First-principles data

Compound & System & Functional & Remark & Shortest Ti–N bond [Å] & Distance from Ti to its farthest bonded N neighbor [Å] & Ti–N bond length to the adsorbate [Å] \\
\hline
(111) surface of TiN with a full NH overlayer where the next nitrogen layer would lie & surface Ti atom (bonded to 6 N, and to N of the adsorbate; 0.8 Å below the adsorbate-free surface's top heavy atom) beside adsorbed atomic N, adsorbate coverage of 1.08 per nm² & r2SCAN+rVV10 & an idealized termination; a bond of the surface opens & 2.00 & 2.30 & 2.02 \\